DFT results

Formula, Case, Functional, Remark, Segregation energy from the same defect in bulk TiSi2 (negative if bound) [eV]
diffusion of the pair of substitutional Mg and a vacancy on Si sites along the (131) twin boundary in C54 TiSi2, in the a<b<c setting, DFT-PBEsol, not checked against measurements, -1.82
diffusion of the interstitial H along the coincidence interface of C54 TiSi2(001) with Si-terminated 3C-SiC(111), "surface meshes matched 3:7, azimuthal rotation 10.7°, epitaxial strains in SiC of 1.6% and 1%, Miller indices for a < b < c", DFT-PBEsol, the same calculation in r2SCAN missed its lab check; an idealized interface, -0.30